Simulation summary

- CuCrSe2 (R3m, rhombohedral), double counting: following, bands: r2scan, kelvin: 600, wavelength: 633: r2SCAN+DMFT at 600 K with no U on the anions 633 nm optical reflectivity within DMFT 40 %, α_DMFT(λ = 633 nm) 36.5 per μm, optical absorption edge of the insulator at α = 5 μm⁻¹ from dynamical mean-field theory 1.0 eV, solar absorptance αs of the 200 nm insulating film (DMFT) 88 %